Calculated properties

Task: estimate the HSE06@PBE result for zincblende ZnS.
Answer: calculated largest gap near EF 3.589 eV and calculated electronic gap between occupied and empty levels 3.589 eV
Measurements on ZnS (F-43m) find a band gap of 3.68 eV (zincblende, 300 K).

Q: What does r2SCAN+D3(BJ)-ATM give for the (100) facet of BaScO2I (Cmcm, orthorhombic) (9.1 Å film)?
A: The CBM depth below vacuum is 3.92 eV.

Q: What does PET-OMAD-S (machine-learned potential) give for the (10-10) facet of Pd-Au compound PdAu (R-3m, rhombohedral) (4.1 Å film)?
A: The specific surface energy is 1.50 J/m^2.

Task: estimate the HSE06@PBE result for a sheet of PtSTe (remark: doubtful).
Answer: E_vac − E_VBM 5.20 eV

Task: estimate the PBEsol result for the (010) facet of Ta-W-Mo compound TaW2Mo (Cmm2, orthorhombic) (6.8 Å film).
Answer: specific surface energy 3.34 J/m^2

Q: What does LDA give for a Re substitutional on Mo in a sheet of MoTe2 (molybdenum telluride) (14.3% Re)?
A: The thickness between the outermost atoms is 3.628 Å, the average distance from the impurity site to the 6 nearest atoms is 2.652 Å and the per-atom area change ΔA/A0 is 0.123 %.

Q: What does PET-OMat-S (machine-learned potential) give for a neutral Be vacancy (site 1 of 2) in Be2Mn (P63/mmc) (36-atom cell, Be-rich)?
A: The defect formation enthalpy ΔHf is 1.95 eV.

Task: estimate the vdW-DF-cx result for a two-dimensional structure of BiSbSeTe2.
Answer: CBM depth below vacuum 4.61 eV

Q: What does vdW-DF-cx give for Ni substituting for Cr in W2MoCrN4 (P-3m1) (1 in 4)?
A: The DOS within ~0.4 eV of EF is 0.484 states/eV per atom, the spin polarization near the Fermi level is 7.71 %, the total spin moment ms of the cell is 5.333 μB and the maximum site-projected spin moment is 1.489 μB.

Task: estimate the PBE result for the (110) surface of Ti2HfCN2 (I4/mmm) (4.4 Å film) (remark: doubtful: it includes the strain energy of another functional's geometry).
Answer: specific surface energy 1.45 J/m^2

Q: What does PBEsol give for a (001) slab of W2MoSi6 (tungsten molybdenum silicide) (about 10 Å thick ({100} on the underlying tetragonal axes), with Nb for the outermost W)?
A: The DOS within ~0.2 eV of EF is 0.483 states/eV per atom.

Q: What does PBEsol give for Sn2CdZnO4 (tin cadmium zinc oxide) (P4/mmm, tetragonal)?
A: The C33 is 190.7 GPa, the C44 is 34.44 GPa and the highest Gamma-point phonon wavenumber of the calculated cell is 271.9 1/cm.

Task: estimate the PET-OMat-S (machine-learned potential) result for a Pb substitutional on Al in AlBSb2 (R3m, rhombohedral) (1 in 7).
Answer: substitutional energy 1.36 eV

Q: What does HSE06@PBE give for a S substitutional on F in Cs2NaYF6 (cesium sodium yttrium fluoride) (Fm-3m, cubic) (8.33% S)?
A: The calculated largest gap near EF is 3.543 eV, the calculated electronic gap between occupied and empty levels is 1.871 eV, the total spin moment ms of the cell is 1 μB and the maximum site-projected spin moment is 0.449 μB.

Q: What does PET-OMat-S (machine-learned potential) give for a neutral Ga vacancy (site 1 of 2) in ScGa2Al3N6 (scandium gallium aluminum nitride) (Cm, monoclinic) (36-atom cell, from the pure elements)?
A: The defect formation enthalpy ΔHf is 7.22 eV.

Task: estimate the PBEsol result for the (11-20) surface of La2Au2SnAs (P-6m2) (7.0 Å film).
Answer: E_vac − EF 3.74 eV